compound	space group	system	functional	remark	maximum zone-center phonon frequency (no LO-TO splitting) [cm⁻¹]
solid hydrogen peroxide (HO)	-	under an applied pressure of 8 GPa	HSE06+D3	without LO-TO splitting	3304
RbSbCl3F	P1	-	DFT-r2SCAN	without LO-TO splitting	524
CoAlGe	P4/nmm	-	PET-OMat-S (machine-learned potential)	without LO-TO splitting	345
rhombohedral Mg5Cd2Se7	R3m, No. 160	-	DFT-r2SCAN	without LO-TO splitting	331
HfTi2Al4	I4/mmm	-	DFT-HSE06	without LO-TO splitting	422
cubic Co4NiTa	F-43m, No. 216	-	PET-OMat-S (machine-learned potential)	without LO-TO splitting	383
tetragonal ordered Cd0.25Hg0.75Te	I-42m, No. 121	-	Stillinger-Weber (force field)	without LO-TO splitting	187
SrYAu2Ga2	P-3m1	-	DFT-r2SCAN	without LO-TO splitting	187